First-principles data

r2SCAN meta-GGA run on HgCu2SiSeS2Te [Cm, monoclinic], under uniaxial strain of +3% in the [001] direction (remark: doubtful) finished: hole effective mass (harmonic mean over directions) = 0.742 m₀